First-principles data

DFT-HSE06 run on oxygen interstitial near the heterointerface of an amorphous HfO2 film on amorphous InGa3Zn2O8, 3.1 Å into the amorphous HfO2 from interface 1, bonded to 1 Hf + 2 O at charge +2, bonded to 4 Hf at charge -2 (remark: one site in one model; its depth differs with its charge; this method missed its lab check) finished: isotropic O-17 hyperfine coupling constant of the atom with the largest spin density, charge state -1 = -55.2 MHz
DFT-HSE06 run on V_O–Cl complex near the o-HfO2(100)/a-SiO2 interface, 0.3 Å into the orthorhombic HfO2 from interface 1 (remark: one site in one model; this method missed its lab check) finished: isotropic O-17 hyperfine coupling constant of the atom with the largest spin density, charge state +2 = -125.2 MHz
DFT-HSE06 run on hydrogen interstitial near the heterointerface of an amorphous La2O3 film on amorphous HfO2, 0.7 Å into the amorphous La2O3 from interface 1, bonded to 1 O at charge +1, bonded to 1 Hf + 2 La at charge -1 (remark: one site in one model; this method missed its lab check) finished: isotropic O-17 hyperfine coupling constant of the atom with the largest spin density, charge state 0 = -106.8 MHz
DFT-HSE06 run on oxygen interstitial near the interface between orthorhombic Hf0.5Zr0.5O2(100) and amorphous SiO2, 1.6 Å into the orthorhombic Hf0.5Zr0.5O2 from interface 2, bonded to 2 Hf + 1 O + 1 Zr at charge +2, bonded to 1 Hf + 2 Zr at charge -2 (remark: one site in one model; the defect moves or rebonds away from this site; this method missed its lab check) finished: isotropic O-17 hyperfine coupling constant of the atom with the largest spin density, charge state -1 = -40.6 MHz
DFT-HSE06 run on interstitial-type O defect near the boundary of a SiO2 layer on Si3N4, 3.0 Å into the amorphous SiO2 from interface 1, bonded to 2 Si at charge 0, bonded to 2 Si at charge -2 (remark: one site in one model; its depth differs with its charge; this method missed its lab check) finished: isotropic O-17 hyperfine coupling constant of the atom with the largest spin density, charge state -1 = -45.9 MHz